Computed values

* monoclinic Li2N2C2SO [Pm, #6]: SevenNet-l3i5+D3(BJ) (machine-learned potential) GH 9.61 GPa, VRH Young's modulus 25.21 GPa, VRH Poisson's ratio 0.311, longitudinal wave velocity of the polycrystalline aggregate 4.674 km s⁻¹, speed of sound (shear waves, polycrystal) 2.447 km s⁻¹, θD^el 332.4 K
* tetragonal Hf4TiN4 [I4/m, #87]: DFT-r2SCAN DOS within ~0.2 eV of EF 0.436 states/eV per atom
* GaB4Sb3P2 [R3m]: DFT-r2SCAN (remark: doubtful: the result may have an error that comes from the set-up or the analysis) average distance from the Sb site to its first coordination shell 2.356 angstrom
* tetragonal FeIr6Cu [P4/mmm, #123], uniaxial strain ∥ [110]: -1.2%: rVV10 theoretical energy band gap 0.00 eV